Simulation summary

Within r2SCAN, V₂Ti₂AlN₃(10-12) surface (space group #194) is found to have an E_vac − E_F of 3.4 eV.
Within r2SCAN, AlZr₄C₃(10-10) surface (space group #194) is found to have an E_vac − E_F of 3.3 eV.
Au₄Mg₂Sr(101) surface (space group #139) was studied in r2SCAN, where its E_vac − E_F equals 4.2 eV.
The (310) surface of Ta2NbB2 (space group P4/mbm) was studied in r2SCAN, where its E_vac − E_F equals 4.2 eV.
Bi₃La₄Se(111) surface (space group #13) was studied in r2SCAN+rVV10, where its E_vac − E_F equals 3.3 eV.
Within r2SCAN, InPd₂Y₄Ge₄(20-1) surface (space group #12) is found to have an E_vac − E_F of 3.9 eV.
Ta₅Ge₃(310) surface (space group #140) was studied in r2SCAN, where its E_vac − E_F equals 4.5 eV.
The (102) surface of CaRhAl4Si2 (space group P4/mmm) was studied in r2SCAN, where its E_vac − E_F equals 4.3 eV.
Re₄PrSi₂(010) surface (space group #65) was studied in PBEsol, where its E_vac − E_F equals 2.4 eV.
Within r2SCAN, Cu₃SrSi₂(20-21) surface (space group #191) is found to have an E_vac − E_F of 3.1 eV.
Within r2SCAN, ordered ZrIn₀.₈Al₀.₂(110) surface (space group #123) is found to have an E_vac − E_F of 3.9 eV.
NiNb₄Ge(201) surface (space group #124) (spin polarisation off) was studied in r2SCAN, where its E_vac − E_F equals 4.0 eV.
Within r2SCAN, ZrHfC(100) surface (space group #12) is found to have an E_vac − E_F of 4.5 eV.
Within r2SCAN, FeV(221) surface (space group #221) is found to have an E_vac − E_F of 4.0 eV.
Within r2SCAN, CuPr₂Si₂(20-1) surface (space group #12) is found to have an E_vac − E_F of 2.8 eV.
Al₂Fe₈Ge(20-1) surface (space group #12) was studied in r2SCAN, where its E_vac − E_F equals 4.6 eV.
The (110) surface of Na2Pd6P (space group Fm-3m) was studied in r2SCAN, where its E_vac − E_F equals 4.2 eV.
Al₈CoY₂(103) surface (space group #123) (spin polarisation off) was studied in r2SCAN, where its E_vac − E_F equals 4.0 eV.
Within r2SCAN, Pd₂Ge(210) surface (space group #62) is found to have an E_vac − E_F of 4.8 eV.
Within r2SCAN, hcp Ti(11-20) surface is found to have an E_vac − E_F of 3.2 eV. When Ti (P63/mmc) is measured, the work function is 4.33 eV (approximate).
Within r2SCAN+rVV10, AsTe(100) surface (space group #225) is found to have an E_vac − E_F of 4.4 eV.
Within r2SCAN+rVV10, the (11-20) surface of Hf2Te3 (space group R-3) is found to have an E_vac − E_F of 4.6 eV.
ordered Ag₂Te₂.₅S₀.₅(111) surface (space group #59) was studied in r2SCAN, where its E_vac − E_F equals 5.1 eV.
Within r2SCAN, Al₂Cu₃La(201) surface (space group #65) is found to have an E_vac − E_F of 3.7 eV.